Simulation summary

Compound & Symmetry & Method & Result \\
\hline
Y₂Zn₄Al₃ & Cmce & r2SCAN & L* value 82; a* coordinate in CIELAB color space 1; CIELAB b* 2; colour coordinate C* (CIELAB) 3 \\
HfMoMn & Imma & r2SCAN & Mo quadrupolar coupling constant C_Q (absolute value) 4.12 MHz; max. NQR freq. (Mo) 1.24 MHz; Mn-site V_zz -1.78 ×10²¹ V/m²; EFG asymmetry parameter η at the Mn site 0.83; Mn quadrupolar coupling constant C_Q (absolute value) 14.2 MHz; max. NQR freq. (Mn) 3.86 MHz \\
LiTlSnTe2 & C2/m & r2SCAN+rVV10 & energy spacing of the two uppermost valence bands 0.27 eV \\
Sr₃Cu₄Ga₂ & C2/m & r2SCAN & reflectivity (450 nm) 57 %; reflectivity (550 nm) 63 %; reflectivity (633 nm) 63 %; reflectivity (650 nm) 63 % \\